* triclinic C13H12N2O in P-1, triclinic: r²SCAN+rVV10 E_f -0.11 eV per atom
* rhombohedral LaRh2Ga in R-3m, rhombohedral: DFT-r2SCAN E_f -0.77 eV per atom
* tetragonal Cs2KGa9 in I-4m2, tetragonal: DFT-r2SCAN E_f -0.23 eV per atom
* orthorhombic Y5Mg16Cu5 in Cmcm, orthorhombic: DFT-r2SCAN E_f -0.14 eV per atom
* cubic TiNiRhCu in F-43m, cubic: DFT-r2SCAN E_f -0.43 eV per atom
* La2Pt3Au4 in Fmmm: DFT-r2SCAN E_f -0.84 eV per atom
* Sr6Zn2In in Immm: DFT-r2SCAN E_f -0.22 eV per atom
* tetragonal Sc3MgNi2 in P4/mmm, tetragonal: DFT-r2SCAN E_f -0.33 eV per atom